1. ZrI2 (P63/mmc): r²SCAN+D4 crystallographic density Dx 6.07 g/cc, E_hull (compound itself excluded from the hull) 28 meV per atom
2. Ta8O (I4/mmm): r²SCAN crystallographic density Dx 16.11 g/cc, E_hull (compound itself excluded from the hull) 17 meV per atom, atomization energy per atom 7.86 eV atom⁻¹, Fermi-level density of states 0.67 per eV per atom
3. Os6RuW (P-6m2): r²SCAN crystallographic density Dx 20.89 g/cc, E_hull (compound itself excluded from the hull) 2 meV per atom, atomization energy per atom 7.91 eV atom⁻¹, Fermi-level density of states 0.67 per eV per atom
4. InAuTa6 (F4132): r²SCAN crystallographic density Dx 16.03 g/cc, atomization energy per atom 6.69 eV atom⁻¹, Fermi-level density of states 1.232 per eV per atom